SrZrxHf1−xO3 (x = 0.25) [Pnma, no. 62], random substitutional alloy | r2SCAN | cell volume per atom 14 Å³/atom
monoclinic calcium bromide iodide (CaIBr) [P21/m, no. 11] | r2SCAN+rVV10 | cell volume per atom 37 Å³/atom